First-principles data

r2SCAN+rVV10 gives SrLa4Te5 (C2/m) a ⟨q_Bader⟩(Sr) of 1.42 e, a ⟨q_Bader⟩(La) of 1.51 e and a ⟨q_Bader⟩(Te) of -1.49 e. r2SCAN predicts that La3Pd6Zn2 (Im-3m) has a ⟨q_Bader⟩(La) of 1.31 e, a ⟨q_Bader⟩(Pd) of -0.66 e and a ⟨q_Bader⟩(Zn) of 0.03 e. r2SCAN gives Ba2ReO3N (Cmcm, no. 63) a ⟨q_Bader⟩(Ba) of 1.52 e, a ⟨q_Bader⟩(Re) of 2.22 e, a ⟨q_Bader⟩(O) of -1.33 e and a ⟨q_Bader⟩(N) of -1.29 e. r2SCAN gives Sc2AsS (P63/mmc, no. 194) a ⟨q_Bader⟩(Sc) of 1.65 e, a ⟨q_Bader⟩(As) of -1.81 e and a ⟨q_Bader⟩(S) of -1.49 e. r2SCAN predicts that K2(BF4)F2 (Cm, no. 8) has a ⟨q_Bader⟩(K) of 0.92 e, a ⟨q_Bader⟩(B) of 2.51 e and a ⟨q_Bader⟩(F) of -0.72 e. r2SCAN predicts that NdCo2As2 (I4/mmm, no. 139) has a ⟨q_Bader⟩(Nd) of 1.56 e, a ⟨q_Bader⟩(Co) of -0.03 e and a ⟨q_Bader⟩(As) of -0.76 e. r2SCAN+rVV10 gives Rb3Ag2CaCl9 (P-3m1, no. 164) a ⟨q_Bader⟩(Rb) of 0.89 e, a ⟨q_Bader⟩(Ag) of 0.85 e, a ⟨q_Bader⟩(Ca) of 1.56 e and a ⟨q_Bader⟩(Cl) of -0.66 e. r2SCAN predicts that CuPdPtSe4 (Imma, no. 74) has a ⟨q_Bader⟩(Cu) of 0.44 e, a ⟨q_Bader⟩(Pd) of 0.32 e, a ⟨q_Bader⟩(Pt) of 0.21 e and a ⟨q_Bader⟩(Se) of -0.24 e.